Computed values

W5Si3-type V5Si3 (111) surface; r2SCAN meta-GGA; E_surf 2.59 J/m^2
Ca-Mg-Ag compound CaMgAg (Pnma), (101) face; r2SCAN+rVV10; E_surf 0.81 J/m^2
laihunite (Fe3Si2O8), (102) face; r2SCAN meta-GGA; E_surf 0.78 J/m^2
α-ThC2 (10-1) surface (C2/c); r2SCAN+rVV10; E_surf 1.25 J/m^2
Cd4GeSe6 (001) surface (Cc); r2SCAN+rVV10; E_surf 0.47 J/m^2
VSe5 (P-1), (001) surface; r2SCAN+rVV10; E_surf 0.19 J/m^2
FeCoSi (iron cobalt silicide) (Pnma), (100) face; r2SCAN meta-GGA; E_surf 1.73 J/m^2
Y-Ag-Hg compound Y2AgHg (Fm-3m), (211) face; r2SCAN meta-GGA; E_surf 1.15 J/m^2